* trigonal tin diselenide (0001) deposited on cubic MgSe₂(110), fit 2: r2SCAN+rVV10 with HSE06 band edges valence band step from MgSe₂ to SnSe₂ -0.190 eV, conduction band step from MgSe₂ to SnSe₂ -1.59 eV
* P63mc CdS(11-20) on I4/mmm Ba2ZrS4(001): r2SCAN+rVV10 with HSE06 band edges valence band step from Ba₂ZrS₄ to CdS 0.279 eV, conduction band step from Ba₂ZrS₄ to CdS 1.11 eV
* cuprite cuprous oxide (110) deposited on monoclinic strontium metasilicate (100): r2SCAN+rVV10 with HSE06 band edges valence band step from SrSiO₃ to Cu₂O 3.66 eV, conduction band step from SrSiO₃ to Cu₂O -0.842 eV
* B1 potassium fluoride (100) deposited on monoclinic HZO(001) [ferroelectric hafnia (100)]: r2SCAN+rVV10 with HSE06 band edges valence band step from HfZrO₄ to KF -1.88 eV, conduction band step from HfZrO₄ to KF 0.804 eV
* F-43m SiC(100) on Pnna GeAsSe(001): r2SCAN+rVV10 with HSE06 band edges valence band step from GeAsSe to SiC -1.46 eV, conduction band step from GeAsSe to SiC -1.52 eV
* trigonal CaO₂H₂(0001) deposited on cubic rubidium hexachlorotellurate (111): r2SCAN+rVV10 with HSE06 band edges valence band step from Rb₂TeCl₆ to CaO₂H₂ -0.287 eV, conduction band step from Rb₂TeCl₆ to CaO₂H₂ 2.78 eV
* polar orthorhombic zirconia(100) deposited on orthorhombic bismuth vanadate (010): r2SCAN+rVV10 with HSE06 band edges valence band step from BiVO₄ to ZrO₂ -0.384 eV, conduction band step from BiVO₄ to ZrO₂ 1.57 eV
* cubic magnesium phosphide (110) deposited on orthorhombic lanthanum yttrium oxide (001), fit 2: r2SCAN+rVV10 with HSE06 band edges valence band step from LaYO₃ to Mg₃P₂ 1.87 eV, conduction band step from LaYO₃ to Mg₃P₂ -2.26 eV
* Fm-3m SrS(100) on Fm-3m PbTe(100): r2SCAN+rVV10 with HSE06 band edges valence band step from PbTe to SrS -0.760 eV, conduction band step from PbTe to SrS 2.27 eV
* monoclinic lanthanum disilicate (011) deposited on M'-type gadolinium tantalate (001): r2SCAN+rVV10 with HSE06 band edges (remark: 4f levels left out) valence band step from GdTaO₄ to La₂Si₂O₇ -0.273 eV, conduction band step from GdTaO₄ to La₂Si₂O₇ 1.07 eV
* B1 magnesium oxide (100) deposited on tetragonal InGaP₂(001) [zincblende (100)], fit 2: r2SCAN+rVV10 with HSE06 band edges valence band step from InGaP₂ to MgO -2.54 eV, conduction band step from InGaP₂ to MgO 2.37 eV
* I4/mmm CaO2(001) on Fm-3m PbS(100): r2SCAN+rVV10 with HSE06 band edges valence band step from PbS to CaO₂ -2.31 eV, conduction band step from PbS to CaO₂ 2.36 eV
* F-43m ZnTe(110) on R-3m RbHoSe2(10-14): r2SCAN+rVV10 with HSE06 band edges (remark: 4f levels left out) valence band step from RbHoSe₂ to ZnTe 0.501 eV, conduction band step from RbHoSe₂ to ZnTe -0.0292 eV
* P21/m ZrSe3(001) on Pa-3 SrN2O6(100), fit 2: r2SCAN+rVV10 with HSE06 band edges valence band step from SrN₂O₆ to ZrSe₃ 3.99 eV, conduction band step from SrN₂O₆ to ZrSe₃ -0.844 eV
* tetragonal magnesium fluoride (100) deposited on monoclinic indium germanate (110): r2SCAN+rVV10 with HSE06 band edges valence band step from In₂Ge₂O₇ to MgF₂ -2.84 eV, conduction band step from In₂Ge₂O₇ to MgF₂ 2.91 eV
* orthorhombic copper antimony disulfide (001) deposited on monoclinic lutetium niobate (110): r2SCAN+rVV10 with HSE06 band edges valence band step from LuNbO₄ to CuSbS₂ 2.39 eV, conduction band step from LuNbO₄ to CuSbS₂ -1.18 eV